The (110) surface of BeH2 (I-42d) (13.9 Å film) was studied in DFT (LDA) (remark: doubtful: it includes the strain energy of another functional's geometry), where its surface energy equals 1.07 J/m².

Within DFT-HSE06, the (11-20) surface of CsTlO2 (R-3m) (3.5 Å film) is found to have an ionization potential of 4.90 eV.

a (10$\bar{1}$0)-oriented hexagonal Co$_{5}$Al surface (P$\bar{6}$2m) (7.4 Å thick) was studied in DFT-PBEsol, where its work function equals 4.59 eV.

a (100)-oriented tetragonal Fe$_{2}$PtNi surface (I4/mmm) (3.6 Å thick) was studied in BEEF-vdW, where its net moment equals 1.81 μB per atom.